Simulation summary

SrLa2H8 (I4/mmm) was studied in DD-RSH-CAM with spin-orbit coupling, where its calculated lowest direct band-to-band transition energy minus band gap in DD-RSH-CAM equals 1.57 eV.
elpasolite-type Rb2NaAlF6 was studied in DD-RSH-CAM with spin-orbit coupling, where its calculated lowest direct band-to-band transition energy minus band gap in DD-RSH-CAM equals 0.00 eV.